Computed values

Q: What does HSE06 on r2SCAN+rVV10 geometries give for polar Pca21 HfO2 containing 6.25 Al atoms per 100 cation sites and 1.56 compensating vacancies per 100 O sites (dopants successively filling adjacent cation sheets normal to [001]) (stress-free, Hf30Al2O63 cell, uniform polarization reversal through the tetragonal structure) (remark: the tetragonal structure is distorted)?
A: The calculated bandgap energy (at the transition state) is 5.8 eV.

Task: estimate the DFT (LDA) result for a 2D In2S3 monolayer of the α-In2Se3 structure type (at -2% biaxial strain, relaxed from a polar start, fourfold metal below and sixfold above) (remark: not checked against measurements; another form is lower than the polar one).
Answer: calculated bandgap energy 1.2 eV

Q: What does HSE06 on r2SCAN+rVV10 geometries give for perovskite CaTiO3 with 3 Sn for Ti in 8 formula units (one quasi-random cell, stress-free, space group P1) (remark: not checked against measurements)?
A: The calculated bandgap energy is 4.2 eV.

Q: What does HSE06 on r2SCAN+rVV10 geometries give for planar-constrained hexagonal h-Al0.67Sc0.33N with 16.7% of the cations replaced by Gd (stress-free, one quasi-random Al24Sc16Gd8N48 cell) (remark: this method missed its lab check; 4f levels left out)?
A: The calculated bandgap energy (counting any defect levels) is 1.9 eV.

Task: estimate the DFT (LDA) result for Be-doped rock-salt MgO (2 Be replacing Mg in 16 formula units) (one quasi-random cell, (001) film clamped to the lattice of VN, space group P1) (remark: not checked against measurements).
Answer: calculated bandgap energy 5.2 eV

Q: What does DFT-HSE06 give for wurtzite Al0.75Sc0.25N with Mg on 8.33% of the cation sites and Hf on 8.33% of the cation sites (stress-free, one quasi-random Al28Sc12Hf4Mg4N48 cell) (remark: this method missed its lab check)?
A: The calculated bandgap energy (counting any defect levels) is 3.7 eV.

Q: What does HSE06 on r2SCAN+rVV10 geometries give for In-doped tetragonal (P42/nmc) HfO2 with In on 6.25% of cation sites and compensating vacancies on 1.56% of O sites (clamped to the polar phase's (001) plane at 0% biaxial strain, in its own lowest orientation, one quasi-random Hf30In2O63 cell) (remark: not checked against measurements; the tetragonal cell is distorted, and is tetragonal only on average)?
A: The calculated bandgap energy (counting any defect levels) is 5.2 eV.

Q: What does HSE06 on r2SCAN+rVV10 geometries give for the polar Pca2₁ phase of HfO2 with 75 cat.% Zr (stress-free, one quasi-random Zr24Hf8O64 cell, uniform polarization reversal with the polar and spacer layers swapping roles) (remark: another path to the same state is lower)?
A: The calculated bandgap energy (at the transition state) is 6.3 eV.